{"formula": "one fluorine atom introduced into the amorphous W64B20N16 structure", "case": "energetically most favourable site in one cell, with tungsten neighbours 2.10, 2.38 and 2.39 Å away, ZPVE omitted", "xc": "RPBE on rescaled r2SCAN geometries", "remark": "not checked against measurements; a cell of the glass isn't fully settled; a most stable site has a host atom moved to another place, and a lower one may have been missed; a learned potential made the glass", "solution energy at the most stable site (per atom, from F2 gas) [eV]": -1.68}
{"formula": "one carbon atom introduced into the amorphous MoN structure", "case": "one cell, ground-state site, nearest neighbors Mo at 2.06, 2.12, 2.16, 2.18, 2.22 and 2.31 Å, without ZPE correction", "xc": "RPBE on rescaled r2SCAN geometries", "remark": "not checked against measurements; a most stable site has a host atom moved to another place, and a lower one may have been missed; a learned potential made the glass", "solution energy at the most stable site (per atom, from diamond) [eV]": 0.56}
{"formula": "one boron atom introduced into the amorphous WN structure", "case": "no ZPVE, mean of per-cell values", "xc": "RPBE on rescaled r2SCAN geometries", "remark": "not checked against measurements; a most stable site has a host atom moved to another place, and a lower one may have been missed; a learned potential made the glass", "solution energy at the most stable site (per atom, from α-rhombohedral B) [eV]": -1.01}
{"formula": "one chlorine atom introduced into the amorphous Ru37Ta37N26 structure", "case": "in one cell, at the most stable site, with nearby atoms Ru 2.43, Ta 2.49, Ta 2.52, Ta 2.86, Ta 3.05, Ta 3.11 Å away, without zero-point energy", "xc": "RPBE on rescaled r2SCAN geometries", "remark": "not checked against measurements; a site's energy may be too low, if the glass itself settled; a most stable site has a host atom moved to another place, and a lower one may have been missed; a learned potential made the glass", "solution energy at the most stable site (per atom, from Cl2 gas) [eV]": 0.55}